First-principles data

FeCoPtNi intermetallic (Pmmm, no. 47), -1.2% biaxial strain parallel to (010); EAM (force field); mean atomic volume 11.7 A^3/atom
hafnium vanadium oxide HfV3O8 (C2/m, no. 12); LDA; mean atomic volume 10.1 A^3/atom
beryllium cadmium oxide Be3CdO4 (Amm2, no. 38); SevenNet-0 (machine-learned potential); mean atomic volume 9.6 A^3/atom
lead aluminum tin oxide PbAl2SnO6 (P4/mmm, no. 123); LDA; mean atomic volume 10.1 A^3/atom